Computed values

formula  symmetry  system  theory  remark  result
ReMo3S4Se4  #44  -  HSE12  doubtful: the average over energy may be far from the value at the Fermi level itself, and can even change the other way  density of states within about 0.4 eV of the Fermi energy 0.166 states/eV per atom
(010) Zn2SnRb2Te4 surface  #12  8.9 Å thick film  vdW-DF3-opt1  -  IP 4.3 eV